1. Cd3Mg2S4Te [R3m, No. 160]: r2SCAN meta-GGA formation enthalpy -1.03 eV atom⁻¹